DFT results

When one impact of a neutral 5 eV F atom on monolayer of MoS2 (incident along the normal, aimed at a point 0.1 Å from the highest Mo atom, on a line that passes 1.77 Å from S at the top and 1.80 Å from S at the top, slab at 0 K) is calculated with r2SCAN molecular dynamics (remark: one trajectory, not a mean), the greatest depth of the F (below the host's highest atom, negative above it) is -0.28 Å, the closest approach of the projectile to any Mo atom is 1.91 Å, the closest approach of the projectile to any S atom is 1.41 Å, the greatest recoil energy of any of the slab's S atoms is 2.15 eV and the greatest recoil energy of any of the slab's Mo atoms is 0.36 eV.